Relaxed structures from a DFT study of the aqueous cleavage of the Si-Si bond of Si(OH)2-Si on an edge of a ten-atom cage cut from silicon and capped with H, as on a (100) face (a cluster model of silicon) by NH2O⁻; 3 further explicit waters

They can include metastable forms and fragments. Learned potentials proposed many of the starting structures.

The reactants' complex (24 H, 1 N, 6 O and 10 Si atoms, charge -1, singlet), relaxed in B3LYP-D4 in a continuum of water:
41
pbc="F F F"
O -0.031 -2.137 -1.451
Si -0.043 -0.596 -0.818
O -0.625 0.463 -1.885
Si 2.192 -0.102 -0.197
Si 3.004 -1.743 1.271
Si 1.678 -1.821 3.206
Si 1.775 0.266 4.275
Si 0.971 1.932 2.83
Si 2.309 1.967 0.903
Si -1.249 1.439 2.252
Si -1.354 -0.635 1.158
Si -0.553 -2.273 2.635
O -1.306 -0.586 -4.172
N -1.191 -1.986 -3.924
O -3.906 0.47 -3.866
O -2.962 1.635 -1.502
O 0.847 2.411 -2.937
H -0.459 -2.198 -2.362
H -1.02 -0.149 -3.303
H 3.08 -0.058 -1.399
H 4.416 -1.465 1.662
H 2.987 -3.077 0.606
H 2.191 -2.876 4.13
H 0.956 0.237 5.52
H 3.179 0.572 4.669
H 1.036 3.258 3.515
H 1.844 3.058 -0.002
H 3.713 2.288 1.289
H -2.079 1.431 3.492
H -1.779 2.52 1.374
H -2.783 -0.941 0.842
H -1.37 -2.324 3.881
H -0.636 -3.618 1.998
H -0.639 -2.366 -4.699
H -2.132 -2.379 -4.022
H -3.687 0.947 -3.033
H -3.054 0.039 -4.093
H -2.805 2.59 -1.528
H -2.054 1.219 -1.611
H 0.311 1.683 -2.51
H 1.227 2.903 -2.196

The products' complex (24 H, 1 N, 6 O and 10 Si atoms, charge -1, singlet), relaxed in B3LYP-D4 in a continuum of water:
41
pbc="F F F"
O -0.779 1.911 2.406
Si -1.067 1.142 1.052
O -2.139 2.035 0.132
Si -1.848 -1.047 1.369
Si -2.902 -1.92 -0.534
Si -1.37 -2.396 -2.242
Si 0.156 -3.984 -1.433
Si 1.371 -3.068 0.353
Si -0.103 -2.447 2.071
Si 2.722 -1.315 -0.447
Si 2.059 -0.598 -2.585
Si -0.249 -0.465 -2.996
O 0.293 0.861 0.089
N 0.993 2.036 -0.357
O -1.3 4.462 2.638
O 0.609 4.707 0.575
O 1.761 2.456 3.003
H 2.725 0.692 -2.926
H -2.301 1.72 -0.77
H -2.863 -1.015 2.466
H -3.625 -3.179 -0.192
H -3.918 -0.949 -1.032
H -2.109 -2.981 -3.4
H -0.585 -5.196 -0.979
H 1.088 -4.404 -2.517
H 2.277 -4.122 0.901
H -0.664 -3.706 2.643
H 0.667 -1.779 3.158
H 2.822 -0.194 0.521
H 4.099 -1.869 -0.606
H 2.575 -1.621 -3.54
H -0.419 -0.399 -4.477
H -0.859 0.769 -2.439
H 0.872 2.057 -1.374
H -0.073 4.702 1.282
H -1.167 3.463 2.56
H 1.982 1.829 -0.186
H 0.813 2.234 2.771
H 0.684 3.76 0.299
H -2.203 4.623 2.329
H 1.977 3.195 2.415

An intermediate (24 H, 1 N, 6 O and 10 Si atoms, charge -1, singlet), relaxed in B3LYP-D4 in a continuum of water:
41
pbc="F F F"
O -1.824 1.32 -0.736
Si -1.191 0.018 0.178
O -1.172 -0.162 1.878
Si 0.872 1.354 0.37
Si 1.833 2.019 -1.666
Si 2.428 0.114 -2.896
Si 4.064 -1.08 -1.71
Si 3.258 -1.633 0.424
Si 2.629 0.33 1.541
Si 1.354 -2.973 0.159
Si -0.336 -1.845 -1.017
Si 0.529 -1.244 -3.114
O -2.899 -0.667 0.128
N -3.112 -1.759 1.031
O -4.727 1.241 1.029
O -1.558 2.09 3.363
O -2.715 3.307 1.128
H -2.716 1.161 -1.087
H -1.859 -0.834 2.107
H 0.635 2.644 1.106
H 0.869 2.818 -2.481
H 3.046 2.874 -1.498
H 2.957 0.47 -4.247
H 4.436 -2.318 -2.453
H 5.301 -0.255 -1.587
H 4.312 -2.383 1.172
H 3.834 1.201 1.685
H 2.213 -0.036 2.928
H 1.731 -4.23 -0.552
H 0.846 -3.381 1.503
H -1.391 -2.877 -1.288
H -0.508 -0.515 -3.902
H 0.88 -2.464 -3.898
H -4.105 -1.717 1.278
H -3 -2.62 0.484
H -4.104 0.559 0.685
H -4.159 2.035 1.12
H -1.372 1.251 2.87
H -0.685 2.445 3.589
H -2.308 2.762 0.423
H -2.286 2.981 1.952

An intermediate (24 H, 1 N, 6 O and 10 Si atoms, charge -1, singlet), relaxed in B3LYP-D4 in a continuum of water:
41
pbc="F F F"
O -2.081 1.56 -1.193
Si -0.639 2.093 -0.641
O -0.321 3.46 -1.475
Si 1.108 0.53 -0.77
Si 0.808 -0.921 -2.605
Si 0.098 -3.116 -2.155
Si 1.215 -3.91 -0.255
Si 0.533 -2.617 1.578
Si 1.514 -0.507 1.304
Si -1.809 -2.47 1.694
Si -2.762 -1.48 -0.218
Si -2.213 -3.183 -1.746
O -0.972 2.47 0.977
N 0.087 3.088 1.725
O 2.725 3.618 0.934
O -2.759 1.27 2.734
O 2.166 4.427 -1.596
H -2.335 0.626 -0.902
H 0.613 3.808 -1.545
H 2.342 1.311 -1.084
H 2.127 -0.994 -3.301
H -0.134 -0.272 -3.563
H 0.497 -3.942 -3.338
H 0.867 -5.345 -0.036
H 2.696 -3.842 -0.418
H 1.106 -3.199 2.831
H 1.08 0.408 2.397
H 2.993 -0.653 1.436
H -2.07 -1.645 2.923
H -2.282 -3.84 2.081
H -4.204 -1.879 0.062
H -2.532 -4.608 -1.4
H -2.872 -2.968 -3.075
H -0.289 3.999 2.005
H 0.153 2.533 2.584
H 1.794 3.362 1.181
H 3.23 2.791 0.962
H -2.519 0.331 2.782
H -2.15 1.647 2.063
H 2.703 3.933 -2.234
H 2.484 4.131 -0.704

A reactant or product on its own (19 H, 1 N, 3 O and 10 Si atoms, singlet), relaxed in B3LYP-D4 in a continuum of water:
33
pbc="F F F"
N 1.612 1.529 -2.288
O 0.51 1.031 -1.495
Si -0.996 1.45 -2.059
O -1.229 0.971 -3.617
O -1.165 3.08 -2.216
Si -2.464 0.472 -0.536
Si -2.105 1.352 1.608
Si -0.143 0.539 2.604
Si 1.819 1.301 1.546
Si 2.973 -0.446 0.482
Si 1.686 -1.982 -0.744
Si -0.266 -2.611 0.417
Si -0.205 -1.807 2.62
Si -2.237 -1.861 -0.608
H 2.19 2.049 -1.621
H 2.144 0.69 -2.539
H -1.209 0.022 -3.813
H -1.085 3.629 -1.422
H -3.839 0.839 -0.986
H -3.26 0.989 2.476
H -2.053 2.838 1.521
H -0.124 1.029 4.015
H 2.721 1.811 2.621
H 1.547 2.443 0.636
H 3.614 -1.235 1.574
H 4.071 0.1 -0.365
H 2.518 -3.213 -0.888
H 1.381 -1.507 -2.117
H -0.321 -4.103 0.45
H 0.998 -2.339 3.321
H -1.41 -2.275 3.361
H -2.275 -2.305 -2.03
H -3.398 -2.48 0.09
